With LDA, we obtain for Au5GaSb in P4/mmm a calculated E<sub>gap</sub> of 0.00 eV.